First-principles data

[GGA-PBEsol] Se impurity at the Σ9 (221)[11̄0] symmetric tilt grain boundary in face-centered cubic Cu, one segregated atom for every 0.77 nm² of boundary (remark: only its sign in r2SCAN was checked against measurements): Rice-Wang change in work of separation per solute atom, solute left in its as-cleaved position (negative if embrittling) = -1.71 eV
[r²SCAN] S segregated at the Σ5 (310)[001] symmetric tilt grain boundary in bcc Mo, one segregated atom for every 0.78 nm² of boundary (remark: only its sign was checked against measurements): free-surface minus interface segregation energy per solute atom (Rice-Wang, negative = embrittling), with the most stable site on either fracture surface = -2.61 eV, change in the Griffith work of interfacial separation due to the solute (most stable site on either fracture surface) = -0.53 J m-2